Q: What does r²SCAN with broken-symmetry determinants give for the NV⁻ defect with three side carbon atoms in cubic SiC strained by (−2, −2, +1)%?
A: The singlet–triplet gap (ES − ET) is 0.17 eV.